Computed values

NiAl [Pm-3m, cubic], randomly distributed substitutional S on Al sites, defect-to-lattice-site ratio 6.1:100, corresponding to 12% of the aluminum positions / DFT-PBEsol (remark: many defects may have changed form on relaxing; not fully relaxed) / smallest nearest-neighbour separation between sulfur atoms: 2.94 angstrom / minimum S–Al nearest-neighbor distance: 2.28 angstrom / minimum S–Ni nearest-neighbor distance: 2.10 angstrom / smallest nearest-neighbour separation between aluminum atoms: 2.73 angstrom / minimum Al–Ni nearest-neighbor distance: 2.33 angstrom / smallest nearest-neighbour separation between nickel atoms: 2.46 angstrom